Computed values

Formula; Space group; System; Method; Density of states N(E) averaged over approximately EF ± 0.4 eV [states/eV per atom]
TiAl3-type Pd3In; I4/mmm; Au substituting for Pd (site 1 of 2), 1 in 24; optPBE-vdW; 0.480